DFT results

cyclo[CCCH2CHCHCHCHCH]* + O* → cyclo[CCCH2CHCCHCHCH]* + OH* on Rh(100) by RPBE//rev-vdW-DF2 (remark: not checked against measurements) => reaction energy (each species adsorbed separately) -0.06 eV